First-principles data

At the DFT-r2SCAN level, Ba₇Ti₂Nb₄O₂₁ in R3̄m, rhombohedral shows a maximum polar-mode LO frequency ωLO of 857 cm⁻¹.
According to DFT-r2SCAN, Be₂PN₃ in Cmc2₁, orthorhombic has a mean vibrational wavenumber of the Be sublattice of 633 cm⁻¹, a mean vibrational wavenumber of the P sublattice of 590 cm⁻¹ and a mean vibrational wavenumber of the N sublattice of 690 cm⁻¹.